Simulation summary

Crystal  System  Theory  Remark  Result
amorphous SiO2 with 4.1 OH per nm²  (2,4-dimethylpentadienyl)(ethylcyclopentadienyl)ruthenium adsorbed on a full inhibitor layer of (dimethylamino)trimethylsilane (bound by SiMe3(NMe2) + H* → SiC3H9* + C2H7N; 2.8 per nm²), less one molecule per cell,, 1.45 nm² cell  transition-state theory on r2SCAN+rVV10  not checked against measurements; one patch of a glass that a learned potential made; the slab has a lower form; with estimated vibrations  Arrhenius activation energy of molecular desorption at 250 °C 0.66 eV; log10 of the pre-exponential for desorption of the adsorbed molecule without reaction, in s⁻¹, at 250 °C 18.9; base-10 logarithm of the rate constant for desorption of the intact molecule in s⁻¹ at 150 °C 11.0; base-10 logarithm of the rate constant for desorption of the intact molecule in s⁻¹ at 250 °C 12.5
a-Al2O3 slab with 7.2 surface OH per nm²  MoO2Cl2 adsorbed on a full inhibitor layer of pyrrole (bound by pyrrole + OH* → C4H4N* + H2O; 2.7 per nm²), less one molecule per cell,, 1.11 nm² surface unit cell  transition-state theory on optB88-vdW//r2SCAN+rVV10  not checked against measurements; one patch of a glass that a learned potential made; the slab has a lower form; with estimated vibrations  Arrhenius activation energy of molecular desorption at 400 °C 1.09 eV; base-10 logarithm of the rate constant for desorption of the intact molecule in s⁻¹ at 250 °C 6.8; base-10 logarithm of the rate constant for desorption of the intact molecule in s⁻¹ at 400 °C 9.2; base-10 logarithm of the rate constant for desorption of the intact molecule in s⁻¹ at 550 °C 10.6
TiN(111) surface with a full O monolayer at bulk-continuation N sites, one in three O present as O-H  bis(cyclopentadienyl)ruthenium adsorbed, 0.93 nm² surface unit cell  transition-state theory on rev-vdW-DF2//r2SCAN+rVV10  not checked against measurements  Arrhenius activation energy of molecular desorption at 250 °C 0.70 eV; base-10 logarithm of the rate constant for desorption of the intact molecule in s⁻¹ at 150 °C 8.2; base-10 logarithm of the rate constant for desorption of the intact molecule in s⁻¹ at 250 °C 9.8; base-10 logarithm of the rate constant for desorption of the intact molecule in s⁻¹ at 350 °C 10.9; base-10 logarithm of the rate constant for desorption of the intact molecule in s⁻¹ at 450 °C 11.7
clean W(110)  HfCl4 adsorbed on a full inhibitor layer of butylphosphonic acid (bound by BuPO3H2 → PC4H10O3* + ½ H2; 5.4 per nm²), less one molecule per cell,, 1.48 nm² surface unit cell  transition-state theory on r2SCAN+rVV10  not checked against measurements; the adsorbed precursor has a lower state, perhaps behind a barrier; the reference layer relaxed to a lower form; with estimated vibrations  Arrhenius activation energy of molecular desorption at 250 °C 0.42 eV; log10 of the pre-exponential for desorption of the adsorbed molecule without reaction, in s⁻¹, at 250 °C 16.5; base-10 logarithm of the rate constant for desorption of the intact molecule in s⁻¹ at 150 °C 11.5; base-10 logarithm of the rate constant for desorption of the intact molecule in s⁻¹ at 250 °C 12.5; base-10 logarithm of the rate constant for desorption of the intact molecule in s⁻¹ at 350 °C 13.1
a-Si3N4 with 4.3 NH2/nm² and 4.3 NH/nm²  MoCl5 adsorbed on a full inhibitor layer of butanoic acid (bound by nPrCOOH + NH2* → C4H7O2* + NH3; 4.3 per nm²), less one molecule per cell,, 1.16 nm² surface unit cell  transition-state theory on optB88-vdW//r2SCAN+rVV10  not checked against measurements; one patch of a glass that a learned potential made; the slab has a lower form; with estimated vibrations  Arrhenius activation energy of molecular desorption at 400 °C 1.05 eV; base-10 logarithm of the rate constant for desorption of the intact molecule in s⁻¹ at 250 °C 8.9; base-10 logarithm of the rate constant for desorption of the intact molecule in s⁻¹ at 400 °C 11.2; base-10 logarithm of the rate constant for desorption of the intact molecule in s⁻¹ at 550 °C 12.6
clean Ru(0001)  (1-ethyl-1,4-cyclohexadiene)(ethylbenzene)ruthenium adsorbed on a full inhibitor layer of bis(dimethylamino)dimethylsilane (bound by SiMe2(NMe2)2 → SiC6H17N2* + ½ H2; 1.9 per nm²), less one molecule per cell,, 1.57 nm² surface unit cell  transition-state theory on rev-vdW-DF2//r2SCAN+rVV10  not checked against measurements; with estimated vibrations  Arrhenius activation energy of molecular desorption at 250 °C 1.27 eV; base-10 logarithm of the rate constant for desorption of the intact molecule in s⁻¹ at 150 °C 2.0; base-10 logarithm of the rate constant for desorption of the intact molecule in s⁻¹ at 250 °C 4.9; base-10 logarithm of the rate constant for desorption of the intact molecule in s⁻¹ at 350 °C 6.9
amorphous HfO2 with 6.7 OH per nm²  (cyclopentadienyl)tris(dimethylamido)hafnium adsorbed on a full inhibitor layer of pyrrole (bound by pyrrole + OH* → C4H4N* + H2O; 3.3 per nm²), less one molecule per cell,, 1.19 nm² cell  transition-state theory on optB88-vdW//r2SCAN+rVV10  not checked against measurements; one patch of a glass that a learned potential made; with estimated vibrations  Arrhenius activation energy of molecular desorption at 250 °C 1.54 eV; base-10 logarithm of the rate constant for desorption of the intact molecule in s⁻¹ at 150 °C 0.8; base-10 logarithm of the rate constant for desorption of the intact molecule in s⁻¹ at 250 °C 4.3; base-10 logarithm of the rate constant for desorption of the intact molecule in s⁻¹ at 350 °C 6.7
clean Mo(110)  MoO2Br2 adsorbed, 1.12 nm² surface unit cell  transition-state theory on optB88-vdW//r2SCAN+rVV10  not checked against measurements; the adsorbed molecule has a nearly broken bond  Arrhenius activation energy of molecular desorption at 250 °C 4.96 eV; base-10 logarithm of the rate constant for desorption of the intact molecule in s⁻¹ at 150 °C -40.8; base-10 logarithm of the rate constant for desorption of the intact molecule in s⁻¹ at 250 °C -29.5; base-10 logarithm of the rate constant for desorption of the intact molecule in s⁻¹ at 350 °C -21.8; base-10 logarithm of the rate constant for desorption of the intact molecule in s⁻¹ at 450 °C -16.3